Simulation summary

| formula | system | method | remark | molecular adsorption energy (negative if bound) [eV] |
|---|---|---|---|---|
| W(110) surface covered by half a monolayer of oxygen on triply coordinated sites in a (2×1) pattern | tetrakis(dimethylamido)hafnium adsorbed on a full inhibitor layer of butanethiol (bound by BuSH → C4H9S* + ½ H2; 5.3 per nm²), less one molecule per cell,, 1.70 nm² cell | rev-vdW-DF2//r2SCAN+rVV10 | not checked against measurements; the reference layer relaxed to a lower form | -0.53 |
| amorphous SiO2 with 4.1 OH/nm² | Co(CO)3(NO) adsorbed on a full inhibitor layer of (dimethylamino)trimethylsilane (bound by SiMe3(NMe2) + H* → SiC3H9* + C2H7N; 2.8 per nm²), 1.45 nm² cell | HSE06-D3(BJ)//r2SCAN+rVV10 | not checked against measurements; its electronic state is in doubt; one patch of a glass that a learned potential made; the slab has a lower form | -0.48 |
| clean TiN(100) | H2O adsorbed on a full inhibitor layer of trimethoxy(propyl)silane (bound by Si(nPr)(OMe)3 → SiC5H13O2* + CH3O*; 1.7 per nm²), 1.78 nm² cell | rev-vdW-DF2//r2SCAN+rVV10 | r2SCAN+rVV10 missed its lab check on layers' densities and losses | -0.55 |
| clean (0001) surface of ruthenium | HfCl4 adsorbed on a full inhibitor layer of 1,3-diisopropylimidazol-2-ylidene (bound by IiPr → C9H15N2* + ½ H2; 1.9 per nm²), 1.57 nm² cell | r2SCAN+rVV10 | not checked against measurements | -0.49 |
| native oxide of Co metal (wurtzite CoO(0001) model, 5.7 bridging OH groups per nm²) | bis(ethylcyclopentadienyl)ruthenium adsorbed on a full inhibitor layer of (dimethylamino)trimethylsilane (bound by SiMe3(NMe2) + H* → SiC3H9* + C2H7N; 2.8 per nm²), less one molecule per cell,, 1.40 nm² cell | r2SCAN+rVV10 | not checked against measurements | -1.02 |
| amorphous HfO2 with 6.7 OH/nm² | tetrakis(dimethylamido)hafnium adsorbed on a full inhibitor layer of (3-aminopropyl)triethoxysilane (bound by APTES + H* → SiC7H18NO2* + C2H6O; 1.7 per nm²), less one molecule per cell,, 1.19 nm² cell | optB88-vdW//r2SCAN+rVV10 | not checked against measurements; one patch of a glass that a learned potential made; the reference layer relaxed to a lower form | -1.63 |
| amorphous WO3 with 4.1 OH per nm² (a model of tungsten's native oxide), carrying the product of MoO2(acac)2 → MoO2(acac)* + acac* | H2 adsorbed, 1.46 nm² cell | optB88-vdW//r2SCAN+rVV10 | not checked against measurements; one patch of a glass that a learned potential made; the precursor's own reaction is doubtful | -0.11 |
| hydroxylated monoclinic ZrO2 (-111) surface with a bridging OH density of 4.5 nm⁻² | tetrakis(dimethylamido)zirconium adsorbed on a full inhibitor layer of butanethiol (bound by BuSH + OH* → C4H9S* + H2O; 3.0 per nm²), less one molecule per cell,, 1.33 nm² cell | rev-vdW-DF2//r2SCAN+rVV10 | not checked against measurements; it binds more strongly between the inhibitors | -1.17 |
| Si(100)-(2×1), with one H on each dimer atom | bis(acetylacetonato)dioxomolybdenum adsorbed, 2.36 nm² cell | r2SCAN+rVV10 | not checked against measurements | -0.78 |
| bare Cu(111) | RuO4 adsorbed on a full inhibitor layer of octylphosphonic acid (bound by OctPO3H2 → PC8H18O3* + ½ H2; 5.4 per nm²), less one molecule per cell,, 1.48 nm² cell | rev-vdW-DF2//r2SCAN+rVV10 | not checked against measurements; it binds more strongly between the inhibitors; the reference layer relaxed to a lower form | -0.45 |
| clean (110) surface of molybdenum | MoO2Cl2 adsorbed on a full inhibitor layer of CF3C2H4SH (bound by CF3C2H4SH → C3H4SF3* + ½ H2; 5.9 per nm²), less one molecule per cell,, 1.54 nm² cell | rev-vdW-DF2//r2SCAN+rVV10 | not checked against measurements; it binds more strongly between the inhibitors; the reference layer relaxed to a lower form | -0.32 |
| bare C54-TiSi2(001) | tetrakis(dimethylamido)hafnium adsorbed on a full inhibitor layer of ethanol (bound by EtOH → C2H5O* + H*; 5.1 per nm²), less one molecule per cell,, 1.57 nm² cell | optB88-vdW//r2SCAN+rVV10 | not checked against measurements; the slab has a lower form | -1.05 |